Compound	Space group	Functional	Formation energy from the elements [eV/atom]
KLaTe₂	R3̄m	r2SCAN+rVV10	-1.75